Sr9As16Te9 [Pmn21] by HSE06 → computed band gap E_g 0.8 eV